Task: estimate the r²SCAN result for VNiPt2 (No. 139).
Answer: K0 241 GPa

Q: What does r²SCAN give for SrFeO2 (No. 63)?
A: The formation energy is -2.18 eV atom⁻¹.

Q: What does r²SCAN give for BaHgGe2O6 (P-1)?
A: The cell volume per atom is 15.3 Å³ per atom.

Q: What does r²SCAN give for BaNi2Fe2N4 (No. 6)?
A: The maximum local moment m_max is 3.01 μB, the μ_0M_s is 0.06 T, the magnitude of the spin polarisation of the Fermi-level density of states is 24 % and the ferromagnetic stabilization energy relative to the lowest competing magnetic order is -208 meV per magnetic atom.

Q: What does r²SCAN give for orthorhombic iron tetraboride?
A: The ρ is 4.63 g/cm³, the energy above the lowest-energy combination of other phases is 14 meV per atom, the cohesion energy is 5.98 eV atom⁻¹ and the D(EF) is 0.29 per eV per atom.

Q: What does r²SCAN give for KOsBeH7 (No. 4)?
A: The magnetic moment per atom is 0.00 μB/atom.

Q: What does r²SCAN give for Ag2Zn3O4 (R-3m)?
A: The ρ is 6.09 g/cm³, the energy above the lowest-energy combination of other phases is 180 meV per atom and the cohesion energy is 3.35 eV atom⁻¹.

Q: What does r2SCAN+rVV10, by a search for non-collinear orders give for TlFeO2 (No. 4)?
A: The net moment μ_net with unconstrained spin directions is 0.00 μB per formula unit.

Task: estimate the r2SCAN+rVV10 result for the (100) surface of CaPb2SnPo2Te2 (Pmmm).
Answer: specific surface energy 0.37 J m⁻²

Q: What does PBEsol+DMFT at 600 K with a fixed double counting give for Ni3Pd4Zn (No. 123) (double counting: fixed, kelvin: 600)?
A: The share of the density of states projected onto magnetic ions at the poorer gap edge in dynamical mean-field theory (0 if there is no gap or a wide band sets it) is 0.00 %.

Q: What does r²SCAN give for CoZn2Si (P42/mnm)?
A: The formation energy is -0.05 eV atom⁻¹.

Task: estimate the r2SCAN+rVV10 result for BaPbSn (No. 62).
Answer: K0 24 GPa